TiRe, film, in (010) orientation,, t_film ≈ 9 Å, surface ∥ parent {110}_cubic, outermost Ti → Nb by RPBE => work function 4.26 eV
BAlP2 (P3m1, no. 156), Zn substituting for Al (ZnAl), sublattice concentration 1/9 by PBE => lattice parameter a 3.494 Å, length of lattice vector c 6.045 Å, average nearest-neighbor distance at the 4-coordinate dopant site 2.293 Å, relative change in volume per atom -1.021 %
(10-10)-oriented Sc2InGaO6 surface (P-3m1, no. 164), 11.7 Å thin film by PBEsol => conduction band minimum below the vacuum level 3.40 eV
cubic diamond (carbon), (111) face, hydrogen-terminated film, 18.5 Å thick by PBEsol => excess energy per unit surface area vs. the bulk and free H2 molecules -0.928 J m-2
Na6SbBi (P-6m2, no. 187), neutral native Na interstitial (Na_i), 24-atom supercell, referenced to the pure elements by PBE => energy of formation 0.56 eV
ordered Ge0.5Si0.5O2 (Pc, no. 7), B substituting for Si (BSi), sublattice concentration 1/4 by LDA => net magnetic moment of the simulation cell (spin only) 1 μB, maximum site-projected spin moment 0.253 μB
MgSnN2 (R3m), (11-20) surface, 5.1 Å film by PBEsol => mean NN distance 1.992 Å, vertical distance between the film's topmost and bottommost nuclei 3.539 Å, shortest interatomic contact 1.936 Å
Cs2SiCl5F (I4mm, no. 107) by r2SCAN => ΔH_mix relative to Cs2SiF6 (Fm-3m) and Cs2SiCl6 (Fm-3m) 5.765 meV/atom
GST124 (R3m, no. 160), two-dimensional (2D) nanosheet, 2L by r2SCAN (remark: doubtful) => ionisation energy 4.19 eV
(100)-oriented SrAu2As2 surface (P4/nmm, no. 129), 4.5 Å thin film by PET-OMAD-S (machine-learned potential) => E_surf 0.53 J m-2
(11-20)-oriented ordered Mg0.25Zn0.75O surface (P3m1, no. 156), 8.1 Å thin film by PBE+D3 => conduction band minimum below the vacuum level 4.21 eV
WVS4 (P-6m2, no. 187) by PBE+D3(BJ) => lattice parameter a 3.146 Å, length of lattice vector c 11.85 Å